DFT results

Within DFT-r2SCAN, CdO2Zn(010) (space group Pmn21) (6.1 Å thick film) is found to have a specific surface energy of 2.3 J/m².